When NH4LuCl4 in C2/c, monoclinic is calculated with r²SCAN+rVV10, the average N Bader charge is -1.14 e, the average H Bader charge is 0.49 e, the average Lu Bader charge is 2.13 e and the average Cl Bader charge is -0.74 e.